At the r2SCAN level, Cu self-diffusion along the Σ9 (111)/(-1-15)[1-10] asymmetric tilt grain boundary in fcc Cu (remark: this method missed its lab check) shows a Q along [1-10] (formation + migration) of 1.04 eV and a Q along [11-2] (formation + migration) of 1.46 eV.
At the RPBE level, Ag self-diffusion along the Σ11 (113)[1-10] symmetric tilt grain boundary in fcc Ag (remark: the same calculation in r2SCAN missed its lab check) shows a Q along [1-10] (formation + migration) of 0.75 eV and a Q along [33-2] (formation + migration) of 1.08 eV.
According to PBEsol, Mo self-diffusion along the Σ5 (210)[001] symmetric tilt grain boundary in bcc Mo (remark: the same calculation in r2SCAN missed its lab check; may depend on the cell's width) has a Q along [001] (formation + migration) of 0.88 eV, a Q along [1-20] (formation + migration) of 2.24 eV and a minimum activation energy over directions, referenced to bulk diffusion of -3.34 eV.
According to RPBE, Cu diffusion in bulk fcc Al (remark: the same calculation in r2SCAN missed its lab check) has a Q (formation + migration) of 1.14 eV.
At the RPBE level, O diffusion along the Σ13 (31-40)[0001] symmetric tilt grain boundary in hcp Ru (remark: the same calculation in r2SCAN missed its lab check) shows a Q along [0001] (formation + migration) of 0.78 eV, a Q along [5-720] (formation + migration) of 1.52 eV, a minimum activation energy over directions, referenced to bulk diffusion of -0.21 eV and a minimum Qgb plus segregation energy, relative to lattice diffusion of -1.93 eV.
According to PBEsol, Ga diffusion in the Σ9 symmetric tilt grain boundary of fcc Au with (221) boundary plane and [1-10] tilt axis (remark: the same calculation in r2SCAN missed its lab check) has a Q along [1-10] (formation + migration) of 0.67 eV, a Q along [11-4] (formation + migration) of 0.99 eV, a minimum activation energy over directions, referenced to bulk diffusion of -0.32 eV and a minimum Qgb plus segregation energy, relative to lattice diffusion of -0.66 eV.
At the PBEsol level, Ti diffusion in bulk bcc W (remark: the same calculation in r2SCAN missed its lab check) shows a Q (formation + migration) of 5.29 eV.
According to RPBE, N diffusion along the Σ7(321)[-111] STGB in fcc Rh (remark: the same calculation in r2SCAN missed its lab check) has a Q along [-111] (formation + migration) of 0.69 eV, a Q along [1-45] (formation + migration) of 0.83 eV, a minimum activation energy over directions, referenced to bulk diffusion of -0.44 eV and a minimum Qgb plus segregation energy, relative to lattice diffusion of -1.29 eV.